formula & symmetry & system & method & remark & result \\
\hline
Sc3GeS2 & Immm & (001) surface, 16.7 Å film & DFT (PBEsol) & - & density of states within about 0.2 eV of the Fermi level 0.351 states/eV per atom \\
FeCo2Pt3Ni2 & P4mm & (110) surface, 9.4 Å film & SOGGA & doubtful: it includes the strain energy of another functional's geometry & surface energy 2.60 J/m² \\
ordered Cs$_{0.6}$Li$_{0.4}$Br & No. 44 & neutral $\mathrm{Li_{i}}$, 30-atom cell & hybrid DFT (HSE06) & - & largest shift of a host atom 1.205 Å \\
ScSeS & C2/m & (001) surface, 5.0 Å film & DFT (r2SCAN) & - & ionization energy 5.50 eV \\
(11$\bar{2}$0) CdInPS surface & No. 160 & 8.3 Å film & TASK & - & electron affinity 3.19 eV \\
(1 0 0) BeCd$_2$SeTe$_2$ surface & No. 44 & 8.4 Å film & HSEsol & - & electron affinity 3.53 eV \\
(0 1 0) WMoGeSi$_3$ surface & No. 63 & 11.9 Å film & r²SCAN+D3(BJ)+SOC & - & work function 4.54 eV \\
CaTlSbCl$_6$ & No. 149 & - & HSEsol & - & calculated smallest direct gap 4.067 eV \\